Simulation summary

Q: What does r²SCAN give for Cs₂ORb₄ in I4/mmm?
A: The smallest principal plasma frequency ħω_p is 2.11 eV, the intermediate-to-maximum principal plasma frequency ratio is 0.83, the fraction of incident solar radiation absorbed by a flat surface is 44 %, the daylight transmittance at a film thickness of 10 nm is 91 %, the plasmonic quality factor −ε_1/ε_2 at 633 nm is 1.06 and the power reflection coefficient at 633 nm is 47 %.